Simulation summary

According to DFT-PBEsol, TiIr2Ni (I-4m2) has a lowest zone-center optical phonon frequency (negative if imaginary) of 88.10 1/cm.
At the SevenNet-0 (machine-learned potential) level, BaLaO₆I (No. 149) shows a lowest zone-center optical phonon frequency (negative if imaginary) of 16.39 1/cm.
At the MACE-MPA-0 (machine-learned potential) level, HfMn₃Mg₈ (No. 156) shows a lowest zone-center optical phonon frequency (negative if imaginary) of -103.1 1/cm.
At the MACE-MPA-0 (machine-learned potential) level, Fe₄CoBi₄ (No. 87) shows a lowest zone-center optical phonon frequency (negative if imaginary) of 46.70 1/cm.
According to PET-OMAD-S (machine-learned potential), Ag₂CaGe (No. 225) has a lowest zone-center optical phonon frequency (negative if imaginary) of 70.34 1/cm.
According to DFT-PBEsol, CrTa₂CN₂ (No. 139) has a lowest zone-center optical phonon frequency (negative if imaginary) of 83.42 1/cm.
According to PET-OMat-S (machine-learned potential), CaHgGe (No. 194) has a lowest zone-center optical phonon frequency (negative if imaginary) of -78.55 1/cm.
At the MACE-MPA-0 (machine-learned potential) level, CaBi2S4 (I422) shows a lowest zone-center optical phonon frequency (negative if imaginary) of -42.33 1/cm.
At the PET-OMAD-S (machine-learned potential) level, SrHgAs (No. 187) shows a lowest zone-center optical phonon frequency (negative if imaginary) of 43.09 1/cm.
According to PET-OMat-S+D3(BJ) (machine-learned potential), ZnBi2S4 (P-3m1) has a lowest zone-center optical phonon frequency (negative if imaginary) of -28.55 1/cm.
According to SevenNet-l3i5 (machine-learned potential), MgK2SnS4 (P-42m) has a lowest zone-center optical phonon frequency (negative if imaginary) of 63.64 1/cm.
At the HSE03 level, Y₂W (No. 139) (8 GPa) shows a lowest zone-center optical phonon frequency (negative if imaginary) of 122.2 1/cm.
According to PET-MAD-S 1.6 (machine-learned potential), Cu₃Sc₃SiSe₈ (No. 81) has a lowest zone-center optical phonon frequency (negative if imaginary) of 31.06 1/cm.
At the DFT-PBEsol level, MgZnMo₂O₈ (No. 3) shows a lowest zone-center optical phonon frequency (negative if imaginary) of 99.24 1/cm, an average high-frequency dielectric constant of 5.487 and a polarization-averaged long-wavelength refractive index of 2.342.
According to DFT-PBEsol, BaCa₂Sn₄ (No. 71) has a lowest zone-center optical phonon frequency (negative if imaginary) of 37.06 1/cm.
According to PET-OMat-S (machine-learned potential), CaSc₂Te₄ (No. 97) has a lowest zone-center optical phonon frequency (negative if imaginary) of 19.52 1/cm.
At the DFT (LDA) level, W₈Re (No. 139) shows a lowest zone-center optical phonon frequency (negative if imaginary) of 120.0 1/cm.
When MgS (Fm-3m) is measured, the refractive index is 2.271 (at 589 nm, 298 K). When MgS (rock-salt, Fm-3m) is measured, the electronic permittivity is 5.11. At the DFT-PBEsol level, MgS (P63mc) shows a lowest zone-center optical phonon frequency (negative if imaginary) of 59.65 1/cm, an average high-frequency dielectric constant of 4.117, a polarization-averaged long-wavelength refractive index of 2.029 and a n_e − n_o of 0.013.
At the MACE-MPA-0 (machine-learned potential) level, TiTaO₄ (No. 14) shows a lowest zone-center optical phonon frequency (negative if imaginary) of 56.84 1/cm.
At the DFT-PBEsol level, MgZrPdHg (F-43m) shows a lowest zone-center optical phonon frequency (negative if imaginary) of 76.04 1/cm.
At the MACE-MPA-0 (machine-learned potential) level, Sc4RhNi2Ga (R-3m) shows a lowest zone-center optical phonon frequency (negative if imaginary) of 80.97 1/cm.
At the DFT-PBEsol level, Na₂SnF₆ (sodium hexafluorostannate) (No. 162) shows a lowest zone-center optical phonon frequency (negative if imaginary) of 63.24 1/cm, an average high-frequency dielectric constant of 2.023, a polarization-averaged long-wavelength refractive index of 1.422 and a n_e − n_o of 0.004.
At the MACE-MPA-0 (machine-learned potential) level, TiRuO₃ (No. 161) shows a lowest zone-center optical phonon frequency (negative if imaginary) of -97.56 1/cm.
According to MACE-MPA-0 (machine-learned potential), RuPtPdSi₃ (No. 99) (remark: doubtful: it relaxed to a cell whose proportions differ from the given one's by over 8%) has a lowest zone-center optical phonon frequency (negative if imaginary) of -91.41 1/cm.